Q: What does binary-encounter-Bethe (BEB) theory on Hartree-Fock orbitals with an ωB97M-V threshold give for gaseous AsOCl3 (name: trichlorooxoarsenic) (remark: not checked against measurements)?
A: The total electron impact ionisation cross-section at 12 eV is 0.104 Å², the total electron impact ionisation cross-section at 15 eV is 0.924 Å², the total electron impact ionisation cross-section at 20 eV is 3.77 Å², the total electron impact ionisation cross-section at 30 eV is 8.03 Å², the total electron impact ionisation cross-section at 50 eV is 11.8 Å² and the total electron impact ionisation cross-section at 70 eV is 12.7 Å².

Task: estimate the r2SCAN+rVV10//rev-vdW-DF2 result for the reaction (Cp)* → cyclo[CCHCHCHCH]* + H* on Rh(111) precovered with 4.0 CO per nm² (slab area 1.01 × 10⁻¹⁴ cm² per cell) (remark: not checked against measurements; the slab's lower magnetic state isn't used).
Answer: ΔE_r (each adsorbed species calculated separately) 0.80 eV